First-principles data

According to r2SCAN, the Ta2Co–6H-SiC(0001) interface has an interface energy of 1.76 J/m².